formula & space group & system & functional & result \\
\hline
ordered In$_{0.5}$Al$_{0.5}$P & P$\bar{4}$m2 & point defect $\mathrm{Cu_{In}}$ & DFT-r2SCAN & copper Bader net charge at a total defect charge of 0 0.40 e; copper Bader net charge at a total defect charge of -2 0.29 e \\
HfSiO4 & I41/amd & Cu on Hf's site & DFT-r2SCAN & copper Bader net charge at a total defect charge of +1 1.55 e; copper Bader net charge at a total defect charge of -1 1.55 e; copper Bader net charge at a total defect charge of -2 1.37 e; copper Bader net charge at a total defect charge of -3 0.82 e \\